1. MnZrSe3 (No. 163): r2SCAN+rVV10 calculated E_gap 0.6 eV
2. Ag3AlGe2 (No. 11): r²SCAN volume per atom 19 Å^3/atom